Q: What does PBEsol on HSE06 geometries give for the Mg(Hf)–Zr(Hf) complex in baddeleyite-type HfO2 (charge -1, spin 1/2, about C1 symmetry, nucleus: O with 3 Hf at 2.03 to 2.16 Å, 2.82 Å from the atom with the most spin) (remark: this charge is never the stable one)?
A: The ¹⁷O A_iso is -4.20 MHz, the electron–nuclear dipolar coupling constant T for ¹⁷O (A∥ = A_iso + 2T) is -9.64 MHz, the ¹⁷O quadrupole coupling constant is -1.08 MHz and the atomic spin population (Voronoi partitioning) is 0.060 electrons.

Task: estimate the r2SCAN on HSE06 geometries result for the v(Al)–H(i) complex in theta-Al2O3 (charge -1, spin 1/2, on the Al site with 4 O at a mean 1.77 Å, about Cs symmetry, nucleus: O with 4 Al at 1.80 to 2.02 Å, 2.61 Å from the atom with the most spin, mean of 2 alike) (remark: in a test radical the isotropic part was over 25% off the all-electron value).
Answer: ¹⁷O A_iso -8.71 MHz and electron–nuclear dipolar coupling constant T for ¹⁷O (A∥ = A_iso + 2T) -6.64 MHz